PBE predicts that SrMgH4 [Cmc21] (at 4 GPa) has a distance from strontium to the furthest atom in its first coordination sphere of 2.677 Å and a relative volume variation of -8.986 %.
PBE gives Ga4P2AsSb [Pmm2] (under biaxial strain of -2% in the (100) plane) a unit-cell edge length a of 4.104 Å, a cell length b of 7.961 Å, a length of lattice vector c of 5.620 Å, a crystal density of 4.861 g/cm^3, an avg. NN distance r_NN of 2.428 Å and a shortest center-to-vertex distance in the P coordination polyhedron of 2.389 Å.
PBE+D3 predicts that Na2SeO [P-6m2] (external pressure of 5 GPa) has a calculated bandgap of 0.26 eV.
PBEsol predicts that CuAgIn2 [P-6m2] has a lowest optical-branch frequency at the BZ center (negative for an imaginary mode) of 53.79 1/cm.
PET-OMAD-S (machine-learned potential) predicts that Sn8AuSb [C222] (under biaxial strain of -1.6% in the (001) plane) has a strain energy E_s of 2.375 meV atom⁻¹ and an average in-plane stress (σ_xx + σ_yy)/2 (tensile > 0) of -0.909 GPa.
PBE+D3(BJ) gives zinc metastannate (ZnSnO3) [R3c] (+3% (0001) biaxial strain, out-of-plane dimension fixed) a directionally averaged hole effective mass (harmonic mean) of 3.556 mₑ, a strain energy E_s of 26.50 meV atom⁻¹ and an average in-plane stress (σ_xx + σ_yy)/2 (tensile > 0) of 11.21 GPa.
HSE06@PBE gives Al3Ga2InN6 [P3m1] a calculated smallest direct gap of 2.193 eV.
LAK predicts that AlYN2 [R3m] has a calculated bandgap of 2.48 eV.
r2SCAN gives GaAlO3 [R3c] (under biaxial strain of +3.6% in the (0001) plane) an ε_s of 14.5.
HSE03 gives SnSiO4 [Cmmm] a calculated smallest direct gap of 3.312 eV.
PBE predicts that Ni2PtMn [Pmmm] (+0.5% axial strain in the [001] direction) has a total magnetic moment per atom of 1.25 μB/atom.
PBE+U predicts that V2Mn2O5F7 [C2] has a maximum atom-resolved spin moment of 3.640 μ_B.
PBEsol gives AlFeLa2O6 [R-3] (remark: doubtful) a DOS near E_F (about ±0.2 eV) of 0.503 states/eV per atom, a spin polarization near the Fermi level of -100 % and a maximum atom-resolved spin moment of 0.879 μ_B.
GFN1-xTB (tight binding) gives SnSi7 [P-43m] (under biaxial strain of +1% in the (001) plane) a strain energy E_s of 1.679 meV atom⁻¹ and an average in-plane stress (σ_xx + σ_yy)/2 (tensile > 0) of 1.163 GPa.
PBEsol predicts that GdCo3B2 [P6/mmm] (+3% uniaxial strain along [0001], other dimensions held) has a calculated bandgap of 0.00 eV.
Stillinger-Weber (force field) predicts that a sheet of WSSe (+3% biaxial strain in its plane) has a strain energy E_s of 23.87 meV atom⁻¹ and a mean in-plane stress (σ_xx + σ_yy)/2 (negative in compression) of 4.005 N/m.
SCAN gives Nb2Zr2HfN5 [I4mm] (fixed HfTa2Nb2N5 cell) a DOS near E_F (about ±0.2 eV) of 0.310 states/eV per atom.
PET-OMat-S (machine-learned potential) predicts that CsCl-type HgLi (+1.5% axial strain in the [110] direction) (remark: without LO-TO splitting) has a top zone-centre optical mode of 248 1/cm.
PBEsol gives CoRhLu [Imma] (under biaxial strain of +1.5% in the (001) plane) a cell volume per atom of 15.5 Å³/atom.
SevenNet-l3i5 (machine-learned potential) predicts that Ga2PSb [P-4m2] has a single-crystal elastic constant C44 of 36.11 GPa, a VRH Poisson's ratio of 0.277, a Vickers hardness predicted by an empirical model of 4.565 GPa, a longitudinal acoustic velocity (polycrystalline average) of 4.486 km s⁻¹, a transverse wave speed c_T in a polycrystalline solid of 2.493 km s⁻¹ and an elastic-constant Debye temperature T_D of 282.9 K.
PBE+U predicts that Co3RuLi4O8 [R-3m] has a formation energy of -1.72 eV/atom.
PBEsol predicts that Al4CuMgO8 [F-43m] ([001] axis strained by +2%, remaining dimensions unchanged) has a calculated bandgap of 0.00 eV.
LDA gives Sb2TiAlO6 [I4/m] (at 12 GPa) a DOS near E_F (about ±0.2 eV) of 0.296 states/eV per atom.
LAK predicts that a two-dimensional (2D) nanosheet of W3MoTe8 has an ionization potential of 4.76 eV.
PBEsol gives IrRuNa4O6 [C2] a maximum atom-resolved spin moment of 1.499 μ_B.
PBE+U gives Mn2NaKO3 [P2_12_12_1] a total magnetic moment per atom of 0.00 μB/atom.
PBE predicts that NbTiHfN3 [P3m1] (under biaxial strain of -0.8% in the (0001) plane) has a DOS near E_F (about ±0.2 eV) of 0.412 states/eV per atom, a strain energy E_s of 2.057 meV atom⁻¹ and an average in-plane stress (σ_xx + σ_yy)/2 (tensile > 0) of -3.527 GPa.
PET-OMAD-S (machine-learned potential) predicts that Hg4S2SeTe [R3m] has a bulk modulus B_0 of 50 GPa.
PET-OMat-S+D3(BJ) (machine-learned potential) predicts that a sheet of PbZnSe2 (+1.5% biaxial strain in its plane) has a lowest optical-branch frequency at the BZ center (negative for an imaginary mode) of 21.68 1/cm.
r2SCAN predicts that Ge5C7 [Cm] has a DOS near E_F (about ±0.4 eV) of 0.162 states/eV per atom.
HSE06@PBE predicts that MoHfO5 [C2] (external pressure of 8 GPa) has a calculated smallest direct gap of 3.820 eV.
PBEsol predicts that RhFe3 [Fm-3m] (fixed Fe3Al cell) has a DOS near E_F (about ±0.2 eV) of 0.839 states/eV per atom, a Fermi-surface average of v_F of 2.696 10⁵ m/s, a spin polarization near the Fermi level of 4.64 % and a maximum atom-resolved spin moment of 2.655 μ_B.